Calculated properties

DFT-PBEsol run on NbMoS4 (niobium molybdenum sulfide) (P-6m2, hexagonal), neutral H interstitial, 24-atom host supercell, chemical potentials taken from the elemental phases (remark: doubtful: it includes the strain energy of another functional's geometry) finished: formation energy = -0.51 eV
DFT-PBEsol run on Ti-Ta-Ag-Al compound TiTaAg3Al3 (Pmm2, orthorhombic), neutral Al antisite on the Ti site, 32-atom host supercell, chemical potentials taken from the elemental phases finished: formation energy = -0.19 eV
DFT-r2SCAN run on Mg4Ag3Au (Im-3m), neutral Mg-on-Ag antisite, 64-atom cell, from the pure elements finished: formation energy = 0.42 eV
MACE-MPA-0 (machine-learned potential) run on willemite-II Si3N4 (I-43d, cubic), neutral missing Si atom, 28-atom simulation cell, N-rich chemical potentials finished: formation energy = 8.46 eV
DFT-r2SCAN run on Mg2SnS3 (magnesium tin sulfide) (Immm, orthorhombic), neutral missing Sn atom, 30-atom host supercell, chemical potentials taken from the elemental phases finished: formation energy = -0.31 eV
DFT-PBEsol run on Cu2InAlO4 (copper indium aluminum oxide) (R-3m, rhombohedral), neutral missing Cu atom, 32-atom host supercell, chemical potentials taken from the elemental phases finished: formation energy = 1.22 eV
PBE+D3(BJ) run on Si2CGe (Pmc21, orthorhombic), neutral missing Si atom (site 2 of 2), 32-atom host supercell, chemical potentials taken from the elemental phases (remark: doubtful: it includes the strain energy of another functional's geometry) finished: formation energy = 1.31 eV
r2SCAN+D3(BJ)-ATM run on Hf2ZrTiO8 (hafnium zirconium titanium oxide) (Pm, monoclinic), neutral missing O atom (next to 1 Ti), 24-atom host supercell, chemical potentials taken from the elemental phases (remark: doubtful: it includes the strain energy of another functional's geometry) finished: formation energy = 6.07 eV
SevenNet-0 (machine-learned potential) run on Al2Ga2PAs3 (Pm), neutral Al vacancy (next to 4 As), 32-atom cell, from the pure elements finished: formation energy = 2.48 eV
DFT-PBEsol run on TiO2 (P6422), neutral Ti vacancy, 27-atom cell, O-rich finished: formation energy = 5.07 eV
DFT-r2SCAN run on Sn3Ge3Si4 (Cm, monoclinic), neutral missing Sn atom (next to 3 Ge and 1 Si), 30-atom host supercell, chemical potentials taken from the elemental phases (remark: doubtful: it includes the strain energy of another functional's geometry) finished: formation energy = 2.36 eV
DFT (LDA) run on B2 AgY, neutral missing Ag atom, 32-atom simulation cell, Y-rich chemical potentials (remark: doubtful: it includes the strain energy of another functional's geometry) finished: formation energy = 0.97 eV